First-principles data

[r2SCAN+rVV10] short-circuited W(110)/HfO₂(001)/W(110) capacitor with a polar Pca2_1 film, body-centred cubic W strained onto a film of 8 cation planes, atomically abrupt contacts, single-domain state, zero of polarisation at cubic fluorite (remark: not checked against measurements): internal electric field along the film normal (positive along the polarization) = 2.8 MV/cm
[PBEsol on r2SCAN+rVV10 geometries] shorted metal-insulator-metal capacitor with NiAl(110) electrodes and a wurtzite ZnO(0001) dielectric, 8 cation layers thick, CsCl-type NiAl strained to match the film, abrupt interfaces, single domain (remark: not checked against measurements; carriers spilled into the film in r2SCAN+rVV10, so barriers and fields reflect a pinned band edge, not the interface): internal electric field along the film normal (positive along the polarization) = 4.9 MV/cm
[RPBE on r2SCAN+rVV10 geometries] short-circuited W(110)/Hf₀.₅Zr₀.₅O₂(001)/W(110) capacitor with a polar Pca2_1 film, thickness: 8 cation planes, alloy: ordered, electrodes: bcc W strained to the film, model: abrupt, single-domain, P reference: cubic fluorite, top interface: 100% Al on the outermost cation sites and 1/2 O removed per site, P direction: bottom to top (remark: not checked against measurements): internal electric field along the film normal (positive along the polarization) = 0.8 MV/cm
[PBEsol on r2SCAN+rVV10 geometries] short-circuited Pt(111)/Hf₀.₅Zr₀.₅O₂(111)/Pt(111) capacitor with the film in the ferroelectric Pca2_1 phase, 6 cation planes thick, ordered alloy, fcc Pt strained to fit the film, abrupt single-domain model, polarization counted from cubic fluorite, with 1/2 O removed for each outermost cation at its top interface, polarized away from the top interface (remark: not checked against measurements): internal electric field along the film normal (positive along the polarization) = 1.4 MV/cm
[LDA on r2SCAN+rVV10 geometries] a shorted capacitor of wurtzite Al0.67Sc0.33N (0001) between Mo(110) electrodes, 8 cation planes thick, ordered alloy with zigzag chains of the rarer cation, bcc Mo strained to fit the film, abrupt single-domain model, with Sc in place of all the outermost cations at its top interface, polarized toward the top interface (remark: not checked against measurements): internal electric field along the film normal (positive along the polarization) = 6.3 MV/cm
[PBEsol on r2SCAN+rVV10 geometries] a shorted capacitor of monoclinic (P21/c) Hf0.5Zr0.5O2 (001) between Ta-ended TaN(111) electrodes, 8 cation planes thick, ordered alloy, clamped to the polar phase's lattice, twofold axis a along the polar phase's long axis, rock-salt TaN strained to fit the film, abrupt single-domain model (remark: not checked against measurements; a band edge may be pinned at the Fermi level): magnitude of the out-of-plane electric field in the film = 0.0 MV/cm
[PBEsol on r2SCAN+rVV10 geometries] WZ ZnO(0001) between N-terminated MoN(0001) plates with no voltage across them, 8 cation layers thick, NiAs-type MoN strained to match the film, abrupt interfaces, single domain (remark: not checked against measurements; an electrode reconstructed; carriers spilled into the film in r2SCAN+rVV10, so barriers and fields reflect a pinned band edge, not the interface): internal electric field along the film normal (positive along the polarization) = -2.8 MV/cm
[PBEsol on r2SCAN+rVV10 geometries] Cu(111)/wz-Ga₀.₆₇Sc₀.₃₃N(0001)/Cu(111) heterostructure under short-circuit conditions, single-domain film of 8 cation layers, minority cations ordered in zigzag chains, sharp interfaces, fcc Cu electrodes strained to the film lattice (remark: not checked against measurements): internal electric field along the film normal (positive along the polarization) = 0.0 MV/cm
[PBEsol on r2SCAN+rVV10 geometries] ZrN/o-ZrO₂/ZrN stack in short circuit ((001)-oriented Pca2_1 film, Zr-terminated (111) electrodes), monodomain film of 8 cation layers, rocksalt ZrN electrodes strained to the film lattice, sharp interfaces, P relative to cubic fluorite (remark: not checked against measurements; the electrode is strained by up to 6.2%; a band edge is near the Fermi level in r2SCAN+rVV10, so carriers may spill into the film): internal electric field along the film normal (positive along the polarization) = -2.8 MV/cm
[RPBE on r2SCAN+rVV10 geometries] a shorted capacitor of wurtzite Al0.75Sc0.25N (0001) between V(110) electrodes, 8 cation planes thick, ordered alloy with zigzag chains of the rarer cation, bcc V strained to fit the film, single domain (remark: not checked against measurements; the electrode is strained by up to 5.3%; an interface reacted): internal electric field along the film normal (positive along the polarization) = 3.1 MV/cm
[LDA on r2SCAN+rVV10 geometries] a shorted capacitor of polar (Pca21) Hf0.5Zr0.5O2 (111) between Ru(0001) electrodes, 6 cation planes thick, ordered alloy, hcp Ru strained to fit the film, abrupt single-domain model, polarization counted from cubic fluorite, with In in place of all the outermost cations and 1/2 O removed for each outermost cation at its top interface, polarized away from the top interface (remark: not checked against measurements): internal electric field along the film normal (positive along the polarization) = -4.5 MV/cm
[RPBE on r2SCAN+rVV10 geometries] short-circuited Ir(111)/Hf₀.₅Zr₀.₅O₂(111)/Ir(111) capacitor with the film in the ferroelectric Pca2_1 phase, 6 cation planes thick, ordered alloy, fcc Ir strained to fit the film, abrupt single-domain model, polarization counted from cubic fluorite, with 1/2 O added and 1/2 H added for each outermost cation at its top interface, polarized away from the top interface (remark: not checked against measurements): internal electric field along the film normal (positive along the polarization) = -1.5 MV/cm